DFT results

| crystal | system | functional | remark | quadrupole coupling C_Q of ⁷¹Ga [MHz] |
|---|---|---|---|---|
| amorphous InGaZnO4 (a-InGaZnO4) | Ga atom (bonded to 5 O at 1.88 to 1.99 Å), melt-quench model no. 2, without defects | HSE06 on r²SCAN geometries | such values missed their lab check; a learned potential made the glass | 29.0 |